DFT results

With GFN1-xTB (tight binding), we obtain for AlGa₅P₆ (space group Cm, monoclinic) ((100) biaxial strain, ε = +2%) a total energy per atom referenced to zero strain of 8.015 meV atom⁻¹ and an average in-plane stress (tensile positive) of 2.795 GPa. Calculations on Hf2ZrTi2N5 (space group Cm) (-1.2% biaxial strain in the (010) plane) with PET-OMat-S (machine-learned potential) yield a total energy per atom referenced to zero strain of 5.841 meV atom⁻¹ and an average in-plane stress (tensile positive) of -7.258 GPa.